First-principles data

## Rh(100) slab with adsorbed atomic Si
RPBE//rev-vdW-DF2 results
remark: the same calculation in rev-vdW-DF2 missed its lab check
formation energy with SiH₄(g) and H₂(g) as reference states: -1.85 eV